- otherwise H-terminated InN(0001), reaction N2H4(g) + CH3* → N2H3* + CH4(g) (exchange with a surface group; the molecule's H atom bonds to the surface group's C atom, and the rest of the molecule stays on the surface) at a surface In atom, θ_H = 0.75 ML, neighbouring In site occupied by H, cell area 1.30 nm²: transition-state theory on HSE06-D3(BJ)//r²SCAN+rVV10 (remark: not checked against measurements) log10 of the reaction rate per free site in s⁻¹ from the gas at 1 Torr and 550 °C 2.6, log10 of the reaction rate per free site in s⁻¹ from the gas at 1 Torr and 700 °C 2.4, lg(k/s⁻¹), adsorbed state → TS, at 400 °C 2.7, lg(k/s⁻¹), adsorbed state → TS, at 550 °C 4.4, lg(k/s⁻¹), adsorbed state → TS, at 700 °C 5.7
- diamond(100)-(2×1) with each dimer atom capped by one H, etch step (*C)2(*CH)CH + H2O(g) → (*C)2CH(OH) + *CH2 (H2O breaking the C-C dimer bond), 1.01 nm² surface cell: transition-state theory on rev-vdW-DF2//r²SCAN+rVV10 (remark: r2SCAN+rVV10 missed its lab check on barriers; the saddle may be that of another motion) log10 of the reaction rate per free site in s⁻¹ from the gas phase at 1 Torr and 25 °C -49.2, log10 of the reaction rate per free site in s⁻¹ from the gas phase at 1 Torr and 250 °C -26.3, log10 of the reaction rate per free site in s⁻¹ from the gas phase at 1 Torr and 600 °C -13.9, log₁₀[k(25 °C)/s⁻¹] for reaction from the adsorbed complex -42.8
- otherwise H-covered Ge(001) with a (2×1) reconstruction, reaction Ge2H6(g) → GeH3* + GeH3* (dissociative adsorption; GeH3 goes to the Ge atom and GeH3 to the Sn atom) at neighbouring atoms of two dimers in one row (bare Ge and bare Sn), 2.56 nm² surface cell: transition-state theory on r²SCAN+rVV10 (remark: this method missed its lab check on barriers; a lower path may exist) log10 of the reaction rate per free site in s⁻¹ from the gas at 1 Torr and 300 °C -1.4, log10 of the reaction rate per free site in s⁻¹ from the gas at 1 Torr and 400 °C -1.0, log10 of the reaction rate per free site in s⁻¹ from the gas at 1 Torr and 500 °C -0.7, lg(k/s⁻¹), adsorbed state → TS, at 300 °C 5.3, lg(k/s⁻¹), adsorbed state → TS, at 400 °C 6.3, lg(k/s⁻¹), adsorbed state → TS, at 500 °C 7.0
- Ge(110) with one F on each top Ge atom, etch step (*Ge)(*GeF)2GeF + MeOH(g) → (*Ge)(*GeF)2Ge(OCH3) + HF(g) (MeOH replacing F), 1.36 nm² surface cell: transition-state theory on HSE06-D3(BJ)//r²SCAN+rVV10 (remark: r2SCAN+rVV10 missed its lab check on barriers) log10 of the reaction rate per free site (s⁻¹) from the gas at 1 Torr and 25 °C -0.2, log10 of the reaction rate per free site (s⁻¹) from the gas at 1 Torr and 250 °C 0.2, log10 of the reaction rate per free site (s⁻¹) from the gas at 1 Torr and 600 °C 0.6, log10 of the rate coefficient in s⁻¹ for crossing the activation barrier from the adsorbed state, 25 °C 1.6, log10 of the rate coefficient in s⁻¹ for crossing the activation barrier from the adsorbed state, 250 °C 6.1, log10 of the rate coefficient in s⁻¹ for crossing the activation barrier from the adsorbed state, 600 °C 8.5
- hydroxylated bixbyite In$_2$O$_3$(111) (3.4 bridging OH nm⁻²), reaction O-ZnMe* + H2O → O-Zn(OH)* + CH4 (co-reactant's ligand exchange; following O-H* + ZnMe2 → O-ZnMe* + CH4; the grafted Zn is bonded to one O and one OH of the surface), 1.78 nm² surface cell: transition-state theory on rev-vdW-DF2//r²SCAN+rVV10 (remark: r2SCAN+rVV10 missed its lab check on barriers) log10 of the reaction rate per free site in s⁻¹ from the gas at 1 Torr and 200 °C -3.4, log10 of the reaction rate per free site in s⁻¹ from the gas at 1 Torr and 300 °C -2.5, log10 of the reaction rate per free site in s⁻¹ from the gas at 1 Torr and 400 °C -1.9, lg(k/s⁻¹), adsorbed state → TS, at 100 °C -5.3, lg(k/s⁻¹), adsorbed state → TS, at 200 °C -1.5, lg(k/s⁻¹), adsorbed state → TS, at 300 °C 0.9
- amorphous SiO2 with 4.1 F per nm², etch step (*O)2SiF2 + Cl(g) → (*O)SiClF2 + *O• (Cl• breaking the Si-O back bond, from the Si side), at a site where one Si atom starts bonded to F at 1.56, F at 1.58, O at 1.60, O at 1.61 Å, 1.45 nm² cell: transition-state theory on HSE06-D3(BJ)//r²SCAN+rVV10 (remark: this method missed its lab check on barriers; a lower path may exist; one patch of a glass that a learned potential made; one site of one small amorphous model; semilocal DFT tends to lower or remove radicals' barriers; the surface is metastable, as it has a lower form; without the halogen atom's spin-orbit coupling) log10 of the reaction rate per free site (s⁻¹) from the gas at 1 Torr and 25 °C -22.9, log10 of the reaction rate per free site (s⁻¹) from the gas at 1 Torr and 250 °C -11.2, log10 of the reaction rate per free site (s⁻¹) from the gas at 1 Torr and 600 °C -4.9
- otherwise H-terminated GaN(0001), reaction N2H4(g) + C2H5* → N2H3* + C2H6(g) (exchange with a surface group; the molecule's H atom bonds to the surface group's C atom, and the rest of the molecule stays on the surface) at a surface Ga atom, θ_H = 0.75 ML, neighbouring Ga site occupied by H, cell area 1.05 nm²: transition-state theory on r²SCAN+rVV10 (remark: not checked against measurements; the barrier may be largely the molecule's release from another site) log10 of the reaction rate per free site in s⁻¹ from the gas at 1 Torr and 700 °C 3.8, log10 of the reaction rate per free site in s⁻¹ from the gas at 1 Torr and 900 °C 3.5, log10 of the reaction rate per free site in s⁻¹ from the gas at 1 Torr and 1100 °C 3.3, lg(k/s⁻¹), adsorbed state → TS, at 700 °C 5.6, lg(k/s⁻¹), adsorbed state → TS, at 900 °C 6.9, lg(k/s⁻¹), adsorbed state → TS, at 1100 °C 7.8
- clean GaAs(111)A-(2×2) surface, reaction PH3(g) → PH2* + H* (dissociative adsorption; PH2 goes to the Ga atom and H to the As atom) at two bonded surface atoms (bare Ga and bare As), 1.66 nm² surface cell: transition-state theory on r²SCAN+rVV10 (remark: this method missed its lab check on barriers) log10 of the reaction rate per free site in s⁻¹ from the gas at 1 Torr and 400 °C -2.6, log10 of the reaction rate per free site in s⁻¹ from the gas at 1 Torr and 550 °C -1.6, log10 of the reaction rate per free site in s⁻¹ from the gas at 1 Torr and 700 °C -0.9, lg(k/s⁻¹), adsorbed state → TS, at 400 °C 3.6, lg(k/s⁻¹), adsorbed state → TS, at 550 °C 5.2, lg(k/s⁻¹), adsorbed state → TS, at 700 °C 6.3
- stepped 4H-SiC(000$\bar{1}$) surface with bilayer steps, H-terminated except at the reaction site, reaction SiF4(g) → SiF3* + F* (dissociative adsorption; SiF3 goes to the Si atom and F to the C atom) at an atom of a step's edge and the lower terrace's nearest (bare Si and bare C), 2.62 nm² surface cell: transition-state theory on r²SCAN+rVV10 (remark: this method missed its lab check on barriers; a barrierless path may exist; a lower path may exist) log10 of the reaction rate per free site in s⁻¹ from the gas at 1 Torr and 1100 °C 0.2, log10 of the reaction rate per free site in s⁻¹ from the gas at 1 Torr and 1350 °C 0.7, log10 of the reaction rate per free site in s⁻¹ from the gas at 1 Torr and 1600 °C 1.1
- a-Si$_3$N$_4$ with 4.3 NH$_2$/nm² and 4.3 NH/nm², etch step (*N)2Si(OH)2 + H2O(g) → (*N)Si(OH)3 + *NH (H2O breaking the Si-N back bond; once the site has reacted with 1 H2O), at the silicon atom that originally has 1.65 and 1.66 Å Si-O bonds and 1.74 and 1.74 Å Si-N bonds, losing the 1.74 Å bond, 1.16 nm² per cell: transition-state theory on rev-vdW-DF2//r²SCAN+rVV10 (remark: r2SCAN+rVV10 missed its lab check on barriers; its edge-sharing tetrahedra may be unusually reactive; one patch of a glass that a learned potential made; one site of one small amorphous model; the surface is metastable, as it has a lower form) log10 of the reaction rate per free site in s⁻¹ from the gas phase at 1 Torr and 25 °C -11.8, log10 of the reaction rate per free site in s⁻¹ from the gas phase at 1 Torr and 250 °C -6.0, log10 of the reaction rate per free site in s⁻¹ from the gas phase at 1 Torr and 600 °C -2.8, log₁₀[k(25 °C)/s⁻¹] for reaction from the adsorbed complex -11.5, log₁₀[k(250 °C)/s⁻¹] for reaction from the adsorbed complex -1.1, log₁₀[k(600 °C)/s⁻¹] for reaction from the adsorbed complex 4.5
- LaF3(0001), ligand transfer F* + Al(CH3)3 → CH3* + AlF(CH3)2, which hands CH3 to a top La atom (originally bonded to 9 F; already with 1 CH3 in place of as many F), 1.33 nm² cell: transition-state theory on RPBE//r²SCAN+rVV10 (remark: r2SCAN+rVV10 missed its lab check on barriers; a higher saddle may lie on the way; a lower path may exist) log10 of the reaction rate per free site (s⁻¹) from the gas at 1 Torr and 150 °C -19.3, log10 of the reaction rate per free site (s⁻¹) from the gas at 1 Torr and 250 °C -15.8, log10 of the reaction rate per free site (s⁻¹) from the gas at 1 Torr and 350 °C -13.4
- adsorbate-free InP(001)-2×4 with mixed dimers, reaction GeH4(g) → GeH3* + H* (dissociative adsorption; GeH3 goes to the In atom and H to the P atom) at the two atoms of one dimer (bare In and bare P), 2.77 nm² supercell: transition-state theory on HSE06-D3(BJ)//r²SCAN+rVV10 (remark: r2SCAN+rVV10 missed its lab check on barriers) log10 of the reaction rate per free site (s⁻¹) from the gas phase at 1 Torr and 400 °C -0.7, log10 of the reaction rate per free site (s⁻¹) from the gas phase at 1 Torr and 550 °C 0.3, log10 of the reaction rate per free site (s⁻¹) from the gas phase at 1 Torr and 700 °C 1.0, log10(k$_f$/s⁻¹) at 400 °C starting from the adsorbed pre-reaction complex 5.2, log10(k$_f$/s⁻¹) at 550 °C starting from the adsorbed pre-reaction complex 6.5, log10(k$_f$/s⁻¹) at 700 °C starting from the adsorbed pre-reaction complex 7.5
- hydroxylated monoclinic HfO2(-111), with 2.3 terminal OH and 2.3 bridging OH per nm², reaction O-Ta(NtBu)(NEt2)2* + H2O → O-Ta(NtBu)(NEt2)(OH)* + HNEt2 (co-reactant's ligand exchange; following O-H* + Ta(NtBu)(NEt2)3 → O-Ta(NtBu)(NEt2)2* + HNEt2; the grafted Ta is bonded to two O of the surface), 1.31 nm² cell: transition-state theory on rev-vdW-DF2//r²SCAN+rVV10 (remark: r2SCAN+rVV10 missed its lab check on barriers; a higher saddle may lie on the way; the barrier may be largely the molecule's release from another site) log10 of the reaction rate per free site in s⁻¹ from the gas at 1 Torr and 200 °C 3.2, log10 of the reaction rate per free site in s⁻¹ from the gas at 1 Torr and 300 °C 2.9, log10 of the reaction rate per free site in s⁻¹ from the gas at 1 Torr and 400 °C 2.7, lg(k/s⁻¹), adsorbed state → TS, at 100 °C 1.1, lg(k/s⁻¹), adsorbed state → TS, at 200 °C 3.6, lg(k/s⁻¹), adsorbed state → TS, at 300 °C 5.2
- pristine rutile TiO$_2$(110), ligand transfer O* + COF2 → O-COF* + F*, which hands F to a top Ti atom (originally bonded to 5 O), 1.15 nm² surface cell: transition-state theory on HSE06-D3(BJ)//r²SCAN+rVV10 (remark: not checked against measurements; sensitive to the slab's thickness) log10 of the reaction rate per free site (s⁻¹) from the gas at 1 Torr and 250 °C 1.0, log10 of the reaction rate per free site (s⁻¹) from the gas at 1 Torr and 350 °C 0.7, log10 of the rate coefficient in s⁻¹ for crossing the activation barrier from the adsorbed state, 150 °C 1.0, log10 of the rate coefficient in s⁻¹ for crossing the activation barrier from the adsorbed state, 250 °C 3.2, log10 of the rate coefficient in s⁻¹ for crossing the activation barrier from the adsorbed state, 350 °C 4.7
- silicon (100) surface in the 2×1 reconstruction with one chlorine atom at each end of every dimer, etch step Cl2(g) → Cl (on a further Si) + Cl (on a further Si and its neighbour Si), with the surface's Si-Si parted (the first reaction of Cl2 near the C-Si dimer bond of (*Si)2(*SiCl)CCl; C in place of the reacting Si atom), 1.18 nm² surface cell: transition-state theory on HSE06-D3(BJ)//r²SCAN+rVV10 (remark: r2SCAN+rVV10 missed its lab check on barriers; a higher saddle may lie on the way; a lower path may exist; another bond may react more easily) log10 of the reaction rate per free site in s⁻¹ from the gas phase at 1 Torr and 25 °C -7.9, log10 of the reaction rate per free site in s⁻¹ from the gas phase at 1 Torr and 250 °C -3.6, log10 of the reaction rate per free site in s⁻¹ from the gas phase at 1 Torr and 600 °C -1.1, log₁₀[k(25 °C)/s⁻¹] for reaction from the adsorbed complex -1.2, log₁₀[k(250 °C)/s⁻¹] for reaction from the adsorbed complex 4.2
- clean (0001) surface of Re, reaction NH3 → NH2* + H* (dissociative adsorption), 1.05 nm² surface cell: transition-state theory on RPBE//r²SCAN+rVV10 (remark: r2SCAN+rVV10 missed its lab check on barriers) log10 of the reaction rate per free site in s⁻¹ from the gas at 1 Torr and 300 °C -2.6, log10 of the reaction rate per free site in s⁻¹ from the gas at 1 Torr and 400 °C -1.8, lg(k/s⁻¹), adsorbed state → TS, at 100 °C -2.1, lg(k/s⁻¹), adsorbed state → TS, at 200 °C 1.0, lg(k/s⁻¹), adsorbed state → TS, at 300 °C 3.0, lg(k/s⁻¹), adsorbed state → TS, at 400 °C 4.5
- clean Si$_{0.5}$Ge$_{0.5}$(001)-(2×1) surface, pseudomorphically strained to Si (−2.0% strain), reaction AsH3(g) → AsH2* + H* (dissociative adsorption; AsH2 goes to the Si atom and H to the Ge atom) at the two atoms of one dimer (bare Si and bare Ge), 2.36 nm² surface cell: transition-state theory on r²SCAN+rVV10 (remark: this method missed its lab check on barriers; one random arrangement of the alloy) log10 of the reaction rate per free site in s⁻¹ from the gas at 1 Torr and 400 °C 4.1, log10 of the reaction rate per free site in s⁻¹ from the gas at 1 Torr and 600 °C 3.8, log10 of the reaction rate per free site in s⁻¹ from the gas at 1 Torr and 800 °C 3.6, log10 of the reaction rate per free site in s⁻¹ from the gas at 1 Torr and 1000 °C 3.5, lg(k/s⁻¹), adsorbed state → TS, at 400 °C 7.8, lg(k/s⁻¹), adsorbed state → TS, at 600 °C 8.9
- 5-fold site on the ScF$_3$(100) surface, ligand transfer F* + SOCl2 → Cl* + SOFCl, which hands Cl to a top Sc atom (originally bonded to 5 F), 1.62 nm² surface cell: transition-state theory on RPBE//r²SCAN+rVV10 (remark: r2SCAN+rVV10 missed its lab check on barriers; a lower path may exist) log10 of the reaction rate per free site (s⁻¹) from the gas at 1 Torr and 150 °C -9.6, log10 of the reaction rate per free site (s⁻¹) from the gas at 1 Torr and 250 °C -7.7, log10 of the reaction rate per free site (s⁻¹) from the gas at 1 Torr and 350 °C -6.4, log10 of the rate coefficient in s⁻¹ for crossing the activation barrier from the adsorbed state, 150 °C -0.6, log10 of the rate coefficient in s⁻¹ for crossing the activation barrier from the adsorbed state, 250 °C 1.9, log10 of the rate coefficient in s⁻¹ for crossing the activation barrier from the adsorbed state, 350 °C 3.6
- (100) HfF$_4$, ligand transfer F* + BF2Cl → Cl* + BF3, which hands Cl to a top Hf atom (originally bonded to 6 F), 1.52 nm² surface cell: transition-state theory on rev-vdW-DF2//r²SCAN+rVV10 (remark: r2SCAN+rVV10 missed its lab check on barriers; the products lie above the transition state) log10 of the reaction rate per free site (s⁻¹) from the gas at 1 Torr and 150 °C 4.7, log10 of the reaction rate per free site (s⁻¹) from the gas at 1 Torr and 250 °C 4.0, log10 of the reaction rate per free site (s⁻¹) from the gas at 1 Torr and 350 °C 3.4
- AlSb (110) surface, otherwise clean, reaction PH3(g) + CH3* → PH2* + CH4(g) (exchange with a surface group; the molecule's H atom bonds to the surface group's C atom, and the rest of the molecule stays on the surface) at a surface Al atom, H on an adjacent Sb, 1.61 nm² surface cell: transition-state theory on RPBE//r²SCAN+rVV10 (remark: not checked against measurements; the barrier may be largely the molecule's release from another site) log10 of the reaction rate per free site in s⁻¹ from the gas at 1 Torr and 400 °C -4.8, log10 of the reaction rate per free site in s⁻¹ from the gas at 1 Torr and 550 °C -3.6, log10 of the reaction rate per free site in s⁻¹ from the gas at 1 Torr and 700 °C -2.7, lg(k/s⁻¹), adsorbed state → TS, at 400 °C 2.4, lg(k/s⁻¹), adsorbed state → TS, at 550 °C 4.1, lg(k/s⁻¹), adsorbed state → TS, at 700 °C 5.3
- GaN (10$\bar{1}$0) surface, otherwise clean, reaction NH3(g) + CH3* → NH2* + CH4(g) (exchange with a surface group; the molecule's H atom bonds to the surface group's C atom, and the rest of the molecule stays on the surface) at a surface B atom next to N, H on an adjacent N, 1.32 nm² surface cell: transition-state theory on rev-vdW-DF2//r²SCAN+rVV10 (remark: not checked against measurements) log10 of the reaction rate per free site in s⁻¹ from the gas at 1 Torr and 700 °C 0.9, log10 of the reaction rate per free site in s⁻¹ from the gas at 1 Torr and 900 °C 1.3, log10 of the reaction rate per free site in s⁻¹ from the gas at 1 Torr and 1100 °C 1.6, lg(k/s⁻¹), adsorbed state → TS, at 700 °C 4.7, lg(k/s⁻¹), adsorbed state → TS, at 900 °C 6.2, lg(k/s⁻¹), adsorbed state → TS, at 1100 °C 7.3
- hydroxylated rutile SnO$_2$(110) with terminal OH at 4.7 nm⁻² and bridging OH at 4.7 nm⁻², reaction O-Sn(tBu)(NMe2)2* + H2O → O-Sn(tBu)(NMe2)(OH)* + HNMe2 (co-reactant's ligand exchange; following O-H* + Sn(tBu)(NMe2)3 → O-Sn(tBu)(NMe2)2* + HNMe2; the grafted Sn is bonded to one O of the surface), 1.29 nm² surface cell: transition-state theory on RPBE//r²SCAN+rVV10 (remark: r2SCAN+rVV10 missed its lab check on barriers; a lower path may exist; sensitive to the slab's thickness) log10 of the reaction rate per free site in s⁻¹ from the gas at 1 Torr and 100 °C -3.1, log10 of the reaction rate per free site in s⁻¹ from the gas at 1 Torr and 200 °C -2.0, log10 of the reaction rate per free site in s⁻¹ from the gas at 1 Torr and 300 °C -1.2, log10 of the reaction rate per free site in s⁻¹ from the gas at 1 Torr and 400 °C -0.7
- bare cubic TaN(100), distorted, reaction H2 → H* + H* (dissociative adsorption), 1.54 nm² surface cell: transition-state theory on rev-vdW-DF2//r²SCAN+rVV10 (remark: r2SCAN+rVV10 missed its lab check on barriers; its electronic state is in doubt; other bonds change too; the ideal slab's distortion is peculiar to this cell) log10 of the reaction rate per free site in s⁻¹ from the gas at 1 Torr and 100 °C -0.1, log10 of the reaction rate per free site in s⁻¹ from the gas at 1 Torr and 200 °C 0.7, log10 of the reaction rate per free site in s⁻¹ from the gas at 1 Torr and 300 °C 1.2, log10 of the reaction rate per free site in s⁻¹ from the gas at 1 Torr and 400 °C 1.6
- bare (010) surface of β-Ga$_2$O$_3$, reaction H2 → H* + H* (dissociative adsorption), 1.37 nm² surface cell: transition-state theory on ωB97M-V//r²SCAN+rVV10 (remark: r2SCAN+rVV10 missed its lab check on barriers) log10 of the reaction rate per free site in s⁻¹ from the gas at 1 Torr and 100 °C 3.9, log10 of the reaction rate per free site in s⁻¹ from the gas at 1 Torr and 200 °C 3.7, log10 of the reaction rate per free site in s⁻¹ from the gas at 1 Torr and 300 °C 3.7, log10 of the reaction rate per free site in s⁻¹ from the gas at 1 Torr and 400 °C 3.6, lg(k/s⁻¹), adsorbed state → TS, at 100 °C 10.2